First-principles data

Compound & Symmetry & Method & √⟨u²⟩ per Cartesian component for Ba at 0 K [angstrom] & √⟨u²⟩ per Cartesian component for Sr at 0 K [angstrom] & √⟨u²⟩ per Cartesian component for Zn at 0 K [angstrom] & √⟨u²⟩ per Cartesian component for O at 0 K [angstrom] & √⟨u²⟩ per Cartesian component for Te at 0 K [angstrom] \\
\hline
ordered Ba$_{0.5}$Sr$_{0.5}$ZnOTe & No. 156 & DFT (r2SCAN) & 0.039 & 0.044 & 0.048 & 0.062 & 0.039 \\